Simulation summary

We ran LDA on the Ca2Hf3O8(100) surface in C2/m, No. 12 (10.5 Å thin film) and found that its CBM depth below vacuum is 0.9 eV.
We ran GGA-PBEsol on AsFeK in P4/nmm, No. 129 and found that its length of lattice vector a is 3.844 Å and its c is 10.49 Å.
When the AuIr2Mg3Y3(10-10) surface in P-62m, No. 189 (6.4 Å thin film) is calculated with HSE, the electronic density of states near the Fermi level (within about 0.2 eV) is 0.478 states/eV per atom.
When the Ba2H3I(11-20) surface in P-3m1, No. 164 (11.1 Å thin film) is calculated with GGA-PBEsol, the valence band maximum below the vacuum level is 3.6 eV.
When N3Ta4 in Fmmm, No. 69 is calculated with GGA-PBEsol, the volume is 12 Å³/atom.
We ran WC on a (100) film of Au3Mn (about 8 Å thick, with silver in place of the outermost gold) and found that its calculated bandgap is 0.0 eV.
When Cu_Ag^{×} (site 1 of 3) in Ag3CuIn8 in P422, No. 89 (24-site supercell) is calculated with r²SCAN, the average outward displacement of the defect's nearest neighbors is -0.081 Å and the largest displacement magnitude among host-lattice atoms is 0.091 Å.
We ran optB88-vdW on Ta_Nb (next to 6 S) in Nb2Pt3S6Se4 in P3m1, No. 156 (site fraction 1/6) and found that its electronic density of states near the Fermi level (within about 0.4 eV) is 0.324 states/eV per atom.